Computed values

formula  symmetry  case  theory  remark  result
HfO2(-111) (monoclinic, hydroxylated, 2.3 terminal OH nm⁻² + 2.3 bridging OH nm⁻²)  -  surface Hf atom (bonded to 6 O, and to Cl of the adsorbate; 1.7 Å below the adsorbate-free surface's top heavy atom) beside reacted SiH3Cl (split into SiH3 (on Hf and O) and Cl (on Hf)), surface coverage 0.76 nm⁻²  r²SCAN on r²SCAN+rVV10 geometries  other products may be lower  Bader atomic charge q(Hf) in the electronic ground state 2.65 e; q_Bader(Hf) with the core hole (hole charge included) 2.77 e
α-quartz SiO2(10-10) with 7.6 vicinal silanols per nm²  -  Hf atom (in Cl3Hf; bonded to 3 Cl, and to 3 O of the surface) of the adsorbed product of the step O-H* + HfCl4 → O-HfCl3* + HCl, coverage 0.76 per nm²  r²SCAN on r²SCAN+rVV10 geometries  the product may have lower forms  Bader atomic charge q(Hf) in the electronic ground state 2.52 e; q_Bader(Hf) with the core hole (hole charge included) 2.57 e; gain in QTAIM electron population of the adsorbate due to the core hole (exaggerates the charge transfer) 0.33
HfZrO4  Pc  C on O's site next to interstitial H, polar orthorhombic phase, Hf and Zr in alternate (001) planes, charge -1, on the O site with 2 Hf at 2.12 to 2.24 Å and 2 Zr at 2.15 to 2.26 Å, atom: Hf with 6 O at 2.04 to 2.27 Å, 1 C at 2.18 Å and 1 H at 2.18 Å, 2.2 Å from the defect  r²SCAN  -  ground-state q_Bader(Hf) 2.55 e; Hf Bader charge variation ΔQ with respect to the perfect lattice -0.11 e
amorphous Si3N4 with 4.3 NH2 and 4.3 NH per nm²  -  Hf atom (bonded to 4 N, and to N of the surface) of intact adsorbed Hf(NMe2)4, coverage 0.86 per nm²  r²SCAN on r²SCAN+rVV10 geometries  one small patch, and a learned potential made the glass; the surface is metastable, as it has a lower form; a bond of the surface opens  Bader atomic charge q(Hf) in the electronic ground state 2.36 e; q_Bader(Hf) with the core hole (hole charge included) 2.36 e; gain in QTAIM electron population of the adsorbate due to the core hole (exaggerates the charge transfer) 0.19
monoclinic HfO2(010) between TiN(001) electrodes  -  Hf atom (bonded to 7 O at 1.96 to 2.78 Å; 2.9 Å into the monoclinic HfO2(010) from the electrode's outer plane) in a stack  r²SCAN  one small model of the interface; the stack has a lower, rebuilt form  net atomic charge of Hf from Bader analysis of the ground state 2.73 e; electron gain on the core-hole atom in bands within about 1 eV of the Fermi level 0.44
pristine Ru(0001)  -  Hf atom (bonded to 12 C) of intact adsorbed HfCp2Me2, surface coverage 0.99 nm⁻²  r²SCAN on r²SCAN+rVV10 geometries  at best metastable, as a reacted form is lower; a charge-transfer final state, so the main line may lie higher  q_Bader(Hf) with the core hole (hole charge included) 1.91 e; gain in QTAIM electron population of the adsorbate due to the core hole (exaggerates the charge transfer) 0.87
Cu  Fm-3m  Hf on Cu's site at the top of the slip by 1/6[11-2] on (111)  r²SCAN  -  QTAIM charge of Hf in the site adjacent to the fault plane 1.56 e; nearest-neighbour distance of Hf at the site closest to the fault plane 2.582 Å; Bader charge of Hf far from the fault 1.55 e; shortest interatomic distance to Hf at a site far from the fault 2.607 Å; relaxation volume at a bulk-like site far from the fault plane 10.8 Å3
amorphous HfO2 layer between (001)-oriented TaN electrodes  -  Hf atom (bonded to 7 O at 1.98 to 2.62 Å; 3.5 Å into the amorphous HfO2 from the electrode's outer plane) in a stack  r²SCAN  one small model of the interface  net atomic charge of Hf from Bader analysis of the ground state 2.71 e; electron gain on the core-hole atom in bands within about 1 eV of the Fermi level 0.60